Calculations on tungsten on a lattice site in diamond cubic Si (charge -1, spin 1/2, about D2d symmetry, nucleus: Si with 3 Si at 2.35 to 2.36 Å and 1 W at 2.41 Å, 2.41 Å from the atom with the most spin, mean of 4 alike) with DD-PBE0 on HSE06 geometries (remark: the isotropic part lacks core polarization) yield a ²⁹Si Fermi contact term of 33.5 MHz and a ²⁹Si dipolar hyperfine coupling T (A∥ = a_iso + 2T) of 0.52 MHz.
Calculations on an iron substitutional on silicon in beta-SiC (3C polytype, charge -1, spin 5/2, about Td symmetry, nucleus: Si with 4 C at 1.85 to 1.89 Å, 3.08 Å from the atom with the most spin, mean of 12 alike) with PBEsol on HSE06 geometries (remark: the isotropic part lacks core polarization) yield a ²⁹Si Fermi contact term of -5.07 MHz and a ²⁹Si dipolar hyperfine coupling T (A∥ = a_iso + 2T) of -0.59 MHz.
Calculations on Co on Si's site in zinc-blende SiGe (F-43m) (an ordered alloy, charge -1, spin 1, about Cs symmetry, nucleus: Si with 4 Ge at 2.39 to 2.41 Å, 3.96 Å from the atom with the most spin) with r2SCAN on HSE06 geometries (remark: the isotropic part lacks core polarization) yield a ²⁹Si Fermi contact term of -9.47 MHz and a ²⁹Si dipolar hyperfine coupling T (A∥ = a_iso + 2T) of -1.22 MHz.
With r2SCAN on HSE06 geometries, we obtain for C on N's site next to Si on N's site in β-Si3N4 (P63/m) (charge +1, spin 1/2, on the N site with 3 Si at a mean 1.73 Å and the N site with 3 Si at a mean 1.73 Å, about C1 symmetry, nucleus: Si with 3 N at 1.71 to 1.72 Å and 1 Si at 2.21 Å, 2.21 Å from the atom with the most spin) (remark: this charge is never the stable one; the isotropic part lacks core polarization) a ²⁹Si Fermi contact term of -18.8 MHz and a ²⁹Si dipolar hyperfine coupling T (A∥ = a_iso + 2T) of -4.46 MHz.